First-principles data

gaseous Hf(SiH3)(NMe2)3⁻, doublet, anion of: tris(dimethylamido)(silyl)hafnium | ωB97X-D3(BJ) (remark: the ion is at best metastable) | Hirshfeld charge of the hafnium atom 0.46 e | Hirshfeld charge on SiH3 -0.50 e | minimum Hirshfeld charge of any NMe2 ligand -0.34 e | max. Hirshfeld charge per NMe₂ ligand -0.29 e | Hirshfeld atomic spin population of hafnium 0.65 | Hirshfeld ρ_spin(SiH₃) 0.20
gaseous HfCl3(hmds)⁺, doublet, cation of: (bis(trimethylsilyl)amido)trichlorohafnium | ωB97X-D3(BJ) | Hirshfeld charge of the hafnium atom 0.73 e | Hirshfeld charge on each Cl atom -0.11 e | Hirshfeld fragment charge, hmds 0.59 e | Hirshfeld atomic spin population of hafnium 0.04 | Hirshfeld spin population on each Cl atom 0.01 | Hirshfeld spin population on the bis(trimethylsilyl)amido ligand 0.94